First-principles data

r2SCAN meta-GGA gives La2FeIrPd2Sb4 (P21/m) (2:2 superlattice) a mean nearest-neighbour (NN) distance of iridium for a coordination number of 5 of 2.628 Å and a mean nearest-neighbour (NN) distance of iron for a coordination number of 5 of 2.517 Å.